Computed values

Q: What does r²SCAN give for CuS2 (copper disulfide) [Pnnm]?
A: The nearest neighbours (S–S) is 2.02 Å and the nearest neighbours (Cu–S) is 2.44 Å.

Task: estimate the r2SCAN with HSE06 band edges result for C on O's site in Nb2O2(SO4)3 [Pna21] (site 4a at 0.21 0.47 0.04).
Answer: transition level above valence band (+2/+1) 1.95 eV, transition level below conduction band (+2/+1) 2.80 eV, transition level above valence band (+1/0) 3.35 eV, transition level below conduction band (+1/0) 1.40 eV, transition level above valence band (0/-1) 3.75 eV and transition level below conduction band (0/-1) 1.00 eV

Q: What does r²SCAN give for a (0001)-oriented surface of Nb10Si6C [P-31m] (2 Nb termination above Nb3Si3 and, on the other side, Nb3Si3 termination above Nb2C)?
A: The mean surface energy is 2.19 J/m² and the mean tensile surface stress averaged over directions is 1.7 N/m.

Task: estimate the r2SCAN with HSE06 band edges result for Mg on the Al site in InAlP2 [I-42d] (in the growth that favours it most).
Answer: formation energy with Fermi level at valence band top (charge +1) 1.86 eV, formation energy with Fermi level at valence band top (charge 0) 1.53 eV and formation energy with Fermi level at valence band top (charge -1) 1.68 eV

Task: estimate the r2SCAN+rVV10 with HSE06 band edges result for the Mg vacancy in MgCd3Te4 [I-42m] (in the growth that favours it most) (remark: further charges may be stable).
Answer: formation energy with Fermi level in mid gap 1.21 eV

Q: What does r2SCAN+rVV10 with HSE06 band edges give for As vacancy in K3BAs2 [C2/c] (in the growth that favours it most) (remark: further charges may be stable)?
A: The formation energy with Fermi level in mid gap is 2.10 eV.

Task: estimate the r2SCAN+rVV10 result for a disordered solid solution of Sb0.055In0.945P [F-43m].
Answer: volume 25.6 Å³ per atom

Task: estimate the r2SCAN with HSE06 band edges result for interstitial Ag in Ag4SiO4 (silver orthosilicate) [P4_2/n] (in equilibrium with the phases into which the crystal would decompose).
Answer: formation energy with Fermi level in mid gap 1.58 eV

Q: What does r²SCAN give for a (0001)-oriented surface of Zr5Sn3B [P6_3/mcm] (Zr3Sn3 termination above Zr2B)?
A: The work function is 4.23 eV.

Task: estimate the r²SCAN result for a (01-12)-oriented surface of Zr3Ru4Sb [R-3m] (2 Ru termination above 2 Zr).
Answer: work function 3.93 eV

Task: estimate the r2SCAN on a learned potential's paths result for N vacancy migration in HfTi3N4 [Pm-3m] (path: the easiest).
Answer: migration barrier 2.93 eV

Task: estimate the r2SCAN+rVV10 result for the (001) surface of SbPO4 [P21/m] (ending in Sb over 2 O, from the bulk band edges).
Answer: electron affinity 1.81 eV

Task: estimate the r2SCAN+rVV10 result for the (010) surface of Hg3CdTe4 [Pmn21] (ending in HgCdTe2 over Hg2Te2).
Answer: outer atoms move out from slab middle (Te) 0.26 Å, outer atoms move out from slab middle (Cd) -0.72 Å and outer atoms move out from slab middle (Hg) -0.70 Å

Q: What does r²SCAN give for a (1 0 0)-oriented surface of YCo4B4 [P4_2/nmc] (B termination above a half layer of Co and YCo2B2)?
A: The surface energy is 2.83 J/m².

Q: What does HSE06 give for C on Si's site next to interstitial N in diamond cubic Si [Fd-3m]?
A: The net spin moment (charge +1) is 0 μB, the net spin moment (charge 0) is 1 μB and the net spin moment (charge -1) is 0 μB.

Task: estimate the PBE0 result for F on O's site next to a vacancy of Si in alpha-quartz SiO2 [P3221] (remark: F_O–v_Si(-3) may not be converged; the host may rearrange around v_Si(-2)).
Answer: binding energy (positive if they attract) (F_O(-1) + v_Si(-2) → F_O–v_Si(-3)) 6.05 eV